Computed values

Crystal, Space group, System, Functional, Remark, Result
interstitial O near the a-ZrO2/a-Al2O3 interface, -, "2.6 Å into the amorphous Al2O3 from interface 2, bonded to 2 Al + 1 O at charge +2, bonded to 3 Al at charge -2", HSE06, one site in one model; this method missed its lab check; includes rebonding, mass-weighted displacement ΔQ between the charge states (+2/0) 12.6 amu^½ Å
monoclinic O2Zr, -, "Ti_Zr–Va_O pair, charge +1, spin 1/2, on the O site with 3 Zr at a mean 2.09 Å, about C1 symmetry, nucleus: Ti with 6 O at 1.95 to 2.33 Å, part of the defect and with the most spin", PBEsol on HSE06 geometries, "transition-metal guests' couplings missed their lab check; the orbital term is left out, and may be large", axial ⁴⁷Ti hyperfine coupling b (A∥ = a + 2b) 12.3 MHz
cyclo[C(CHCH2)CHCHCHCH]* -> cyclo[C(CHCH2)CCHCHCH]* + H* on Al-terminated NiAl(100), -, -, harmonic transition-state theory on optB88-vdW//rev-vdW-DF2, the same calculation in rev-vdW-DF2 missed its lab check on barriers, "log10 of the forward rate constant in s⁻¹ (200 °C) -6.6; log10 of the forward rate constant in s⁻¹ (300 °C) -3.2; log10 of the forward rate constant in s⁻¹ (400 °C) -0.7; log10 of the backward rate constant in s⁻¹ (300 °C, per site at unit coverages) -2.5"
the reaction SiBr2* → SiBr* + Br* on Si-terminated NbSi2(10-12) precovered with 15.6 Si per nm², -, 1.53 nm² cell, harmonic transition-state theory on RPBE//rev-vdW-DF2, the surface itself rearranges; the layer rearranges into a lower form than its reference; an adsorbed state may be short-lived; the layer has a lower arrangement that the search missed; the layer is metastable, "log10 of the backward rate constant in s⁻¹ (300 °C, per site at unit coverages) 5.0"
monoclinic Ga2O3, -, "P_O center, on the O site with 4 Ga neighbours at a mean 2.01 Å, net spin 1 μB at charge +4 and 0 μB at charge +3", r2SCAN + one-dimensional multiphonon theory with HSE06 coupling, "it has rearranged away from the named sites; one charge is never the lowest (negative U); the same atoms are lower as another defect; an unsure charge correction; one vibration describes it poorly; from an extrapolated curve; other routes probably dominate; such values missed their lab check badly, and real capture can be far faster", direct multiphonon capture cross-section at 300 K (electron capture at charge +4) 4.7e-16 cm²
orthorhombic (Pca2_1) Hf0.5Zr0.5O2(001) ferroelectric capacitor with Hf(0001) electrodes at zero bias, -, "8 cation planes thick, ordered alloy, hcp Hf strained to fit the film, abrupt single-domain model, polarization counted from cubic fluorite", LDA on r2SCAN+rVV10 geometries, the same calculation in r2SCAN+rVV10 missed its lab check; the electrode is strained by up to 5.1%; includes any change in the interface's bonding, change in the electron barrier on polarization switching (pointing away from the electrode minus toward it) -0.54 eV
"chlorinated α-Al2O3(0001), with 5.1 terminal Cl and 5.1 bridging OH per nm²", -, "reaction O-H* + SiH(NMe2)3 → O-SiH(NMe2)2* + HNMe2 (first ligand exchange), 1.37 nm² cell", transition-state theory on HSE06-D3(BJ)//r2SCAN+rVV10, r2SCAN+rVV10 missed its lab check on barriers, "log10 of the rate constant of crossing the barrier in s⁻¹ (from an intermediate, 100 °C) -25.1; log10 of the rate constant of crossing the barrier in s⁻¹ (from an intermediate, 200 °C) -17.0; log10 of the rate constant of crossing the barrier in s⁻¹ (from an intermediate, 300 °C) -11.7; log10 of the rate constant of crossing the barrier in s⁻¹ (from an intermediate, 400 °C) -8.0"
"ZrO2, polar orthorhombic Pca21 structure, O sublattice 3.12% vacant with no charge compensation", -, "(001) film at +2% biaxial strain, Zr32O62 cell, uniform polarization reversal with the polar and spacer layers swapping roles", r2SCAN+rVV10, not checked against measurements; an electronic state is unsure; a structure wasn't relaxed in its final electronic state, "energy of the reversed state relative to the start, with the dopants left in place 18.0 meV per formula unit"
AlN(10-10) slab with each top Al terminated by a single NH2 and each top N by a single H, -, "C atom (in C5H7O2, which has no bond to the surface; bonded to 3 H and C; one of 2 alike) of reacted acetylacetone (enol) (split into C5H7O2 (with no bond to the surface) and H (on N)), coverage 1.08 per nm²", PBEsol ΔSCF on r2SCAN+rVV10 geometries, not checked against measurements; other products may be lower, "core-level C 1s binding-energy shift (relative to C bonded to 3 H and C in gaseous Hacac, a mean over 2 such atoms) -1.82 eV"
ligand redistribution SiHF3(g) + AlH3(g) → SiH2F2(g) + AlH2F(g), -, -, CCSD(T)//ωB97X-D3(BJ), not checked against measurements, "activation enthalpy at 298 K (from separated reactants, singlet path) 3.7 kJ/mol"
amorphous In-Ga-Zn-O (In:Ga:Zn = 1:4:1), -, "Ga atom (bonded to 4 O at 1.82 to 1.88 Å) (the highest in coupling of 3 such), defect-free, quenched sample 3", LAK on r2SCAN geometries, such values missed their lab check; a learned potential made the glass, quadrupole coupling C_Q of ⁷¹Ga 20.9 MHz
reaction CuH* → Cu* + H* on Al/Cu-terminated η2-CuAl(001) (axes b < c < a), -, -, rev-vdW-DF2, this method puts whole depositions too far uphill, reaction energy (each species adsorbed separately) 0.53 eV
"Si(111), with one OH on each top Si atom", -, "etch step (*Si)3Si(OH) + H2O(g) + H2O(g) → (*Si)2Si(OH)2 + *SiH + H2O(g) (H2O breaking the Si-Si back bond, with a second H2O as the proton's relay), 1.15 nm² cell", RPBE//r2SCAN+rVV10, not checked against measurements, "co-adsorption energy of both molecules before reaction (negative if bound) -0.78 eV; reaction energy (from the separated reactants to the separated products) 0.48 eV; reaction energy (from the separated reactants to the separated products, at the best site found) 0.33 eV; reaction energy (from the separated reactants to the adsorbed products, before desorption) 0.13 eV"
Ge, Fd-3m, "ordered alloy with Zn substituting for 1 of 16 Ge atoms, neutral Ge15Zn cell of symmetry F-43m, in shear on (111) along [11-2], other stresses relaxed", r²SCAN, -, true shear stress (at 1.4% shear strain) 0.44 GPa; true shear stress (at 3.5% shear strain) 1.05 GPa; true shear stress (at 7% shear strain) 2.02 GPa; true shear stress (at 10.5% shear strain) 2.99 GPa; true shear stress (at 14% shear strain) 3.81 GPa; true shear stress (at 17.5% shear strain) 4.56 GPa
β-Si3N4(0001) with 6.0 Si-H and 6.0 NH per nm², -, "etch step (*N)2(*NH)SiH + H2O(g) → (*N)2SiH(OH)···*NH2 (H2O adding across the Si-N back bond (to *NH)), 1.50 nm² cell", HSE06-D3(BJ)//r2SCAN+rVV10, r2SCAN+rVV10 missed its lab check on barriers, activation barrier (from the adsorbed state) 1.59 eV; transition-state energy (relative to the separated reactants) 1.21 eV; reverse barrier 0.64 eV; overall barrier (largest rise from any state to a later one) 1.59 eV
cubic O3Y2, -, "Si_Y–H_i pair, charge 0, C3 symmetry, atom: the defect's Si, with 1 H and 3 O as neighbours", r²SCAN, the structure may be metastable in r2SCAN, "on-site force constant (stiffest axis, with all other atoms held) 37.6 eV/Å²; on-site force constant (middle axis, with all other atoms held) 34.6 eV/Å²; on-site force constant (softest axis, with all other atoms held) 34.5 eV/Å²"
boron diffusion along the coincidence-site-lattice interface between copper (111) and titanium-terminated TiN(111), -, "matched at 4:3 surface cells, rotated by 30°, TiN strained by -2.4% and -2.4%", r²SCAN, this method missed its lab check; an idealized interface, "activation energy including any defect formation (along [-101]) 0.82 eV; activation energy including any defect formation (along [1-21]) 0.82 eV; activation energy in the easiest direction minus the bulk's -0.14 eV; activation energy in the easiest direction minus the bulk's, plus the segregation energy -1.51 eV"
Ti-O bond breaking by HF2⁻(aq) in TiO2 modeled as a TiF3-OTi(OH)3 cluster, -, "3 further explicit waters, etchant at 1 mol/L, a path on which the metal first binds the new group", PBE0-D3(BJ)/SMD//B3LYP-D4, "this method missed its lab check; includes the metal's uptake of water; the metal may hold too few waters; forms with a further bridge, which can be much lower, were left out", "Gibbs energy of the reactant complex relative to the separated reactants (25 °C) -35.0 kJ/mol; Gibbs energy of the second transition state relative to the separated reactants (Ti-F forms and H transfer, 25 °C) -18.8 kJ/mol; Gibbs energy of the second intermediate relative to the separated reactants (with the bond whole and a new group other than water on the metal, 25 °C) -72.5 kJ/mol"
amorphous In-Ga-Zn-O (In:Ga:Zn = 5:1:3), -, "O atom (bonded to 3 In; 3.62 Å from the defect) at an O vacancy (charge +2; the missing O was bonded to 2 In and 2 Zn; nearest metals In at 2.1 Å, Zn at 2.2 Å, In at 2.6 Å, Zn at 2.8 Å and In at 3.4 Å)", LAK on r2SCAN geometries, such values missed their lab check; a learned potential made the glass, quadrupole coupling C_Q of ¹⁷O 5.22 MHz
aqueous oxidation of the Si-Si bond of Si(OH)3-SiH2CH3 (a cluster model of carbon-doped silicon) by peracetic acid, -, "3 further explicit waters, etchant at 1 mol/L, multistep oxidation", ωB97M-V/C-PCM//B3LYP-D4, "this method missed its lab check; in ωB97M-V/SMD it lies below a neighboring minimum, so is no barrier from that side", "Gibbs energy of the second transition state relative to the separated reactants (H transfer, 25 °C) 65.4 kJ/mol"
Cl on N's site beside Cl on N's site in free-standing monolayer h-BN, -, -, rev-vdW-DF2, -, most stable charge with Fermi level in mid gap 0.00 e
monoclinic HfO2, P21/c, "C_O–La_Hf pair, charge +2, spin 1/2, on the O site with 3 Hf at a mean 2.08 Å, about C1 symmetry, nucleus: Hf with 7 O at 2.02 to 2.27 Å, 3.21 Å from the atom with the most spin", r2SCAN on HSE06 geometries, the isotropic part lacks core polarization, isotropic ¹⁷⁷Hf hyperfine coupling a 30.8 MHz; axial ¹⁷⁷Hf hyperfine coupling b (A∥ = a + 2b) 1.89 MHz
amorphous GeSe, -, "reaction Ge-Se + CH3OH → Ge-OCH3 + H-Se of one molecule with one Ge-Se bond, at the bond with the lowest transition state found", rev-vdW-DF2 on r2SCAN+rVV10 geometries, "barely checked against measurements; a learned potential made the glass; probably about 0.2 eV too low, to judge by coupled cluster on molecules; a higher saddle may lie on the way", activation barrier (from the molecule's lowest state beside the bond) 1.28 eV
amorphous In-Zn-O with In:Zn = 5:1, -, "O atom (bonded to 3 In; 2.85 Å from the defect) at interstitial H (charge +1; as a hydroxyl; nearest metals In at 2.5 Å, In at 2.6 Å, In at 2.7 Å, In at 2.8 Å and Zn at 2.9 Å)", r²SCAN, such values missed their lab check; a learned potential made the glass, quadrupole coupling C_Q of ¹⁷O 5.54 MHz; field-gradient asymmetry η 0.62
the gas-phase dissociative electron attachment e⁻ + PH2(NiPr2) → PH2 + NiPr2⁻, -, -, r2SCAN-D4//ωB97X-D3(BJ), not checked against measurements, thermochemical threshold energy at 0 K 1.73 eV
rupture of the silicon–silicon bond in a SiH2F-SiH3 cluster representing silicon by HF together with H3O⁺ in aqueous medium, -, "3 further explicit waters, etchant at 1 mol/L, its parts already together, an alternative to the lowest path found, direct path with no adduct", ωB97M-V/C-PCM//B3LYP-D4, this method missed its lab check, Gibbs energy barrier at 25 °C (largest rise from the reactants or any minimum reached first) 136.6 kJ/mol
bare Co(0001) surface, -, "recoil ejection of Co from the surface, kick 50° from the outward normal at a random open azimuth to the Co atom, which has 9 Co-Co bonds to the surface and is outermost, 0.63 nm² cell at 0 K", PBEsol on r2SCAN geometries, the same calculation in r2SCAN missed its lab check on differences between elements' cohesive energies, frozen-atom removal energy (to take neutral Co far away with every atom frozen) 7.31 eV
gaseous Rh(hfac)(C2H4), -, name: (ethylene)(hexafluoroacetylacetonato)rhodium, G0W0@ωB97X-D3(BJ)//ωB97X-D3(BJ), not checked against measurements, "binding energy of occupied level 19 (counted from the highest, with levels of like energy grouped) 16.9 eV; binding energy of occupied level 20 (counted from the highest, with levels of like energy grouped) 17.0 eV; binding energy of occupied level 21 (counted from the highest, with levels of like energy grouped) 17.4 eV; binding energy of occupied level 22 (counted from the highest, with levels of like energy grouped) 18.5 eV; binding energy of occupied level 23 (counted from the highest, with levels of like energy grouped) 18.6 eV; binding energy of occupied level 24 (counted from the highest, with levels of like energy grouped) 20.0 eV"
hexagonal CSi, P63mc, "O interstitial at the C-core 90° basal Shockley partial dislocation, 4H polytype, Burgers vector 1/3⟨1-100⟩, line along ⟨11-20⟩, glide plane (0001), core structure: glide set, with the single-period reconstruction, one defect per 12.3 Å of line", HSE06 on r2SCAN geometries, "the same calculation in r2SCAN missed its lab check in Si; the core shifts or is rebuilt, so it depends on the defects' spacing", "binding energy to the dislocation (positive if they attract, Fermi level 0.51 eV above the valence band) 7.04 eV; binding energy to the dislocation (positive if they attract, Fermi level 2.61 eV above the valence band) 4.19 eV"
Cu substituting for Si at the coincidence interface between O-terminated α-quartz SiO2(0001) and B20 CoSi(001), -, "one solute atom per 1.54 nm², matched at 8:7 surface cells, rotated by 0°, SiO2 strained by 2.9% and 1.8%", RPBE, "the same calculation in r2SCAN missed its lab check; an idealized interface, with no sites tried inside the SiO2; the partner has distorted; the host has moments that may be an artifact; the interface was relaxed in a higher electronic state; the conductor would break within itself first; the fracture surfaces are metastable; the bare oxygen-rich face may have a lower form", Rice-Wang change in the work of separation per solute atom (negative if embrittling) (solute on the CoSi fracture surface) -0.60 eV
Mo3Al, Pm-3n, Ca on Al's site, optB86b-vdW on r2SCAN geometries, not checked against measurements, solution energy (against bulk Ca and bulk Al) 4.38 eV
periclase (MgO), -, "Au_Mg center, net spin 1 μB at charge +2 and 2 μB at charge +1", r²SCAN, the spin is unsure, mass-weighted displacement ΔQ between the charge states (+2/+1) 1.46 amu^½ Å; largest displacement of an atom between the charge states (+2/+1) 0.14 Å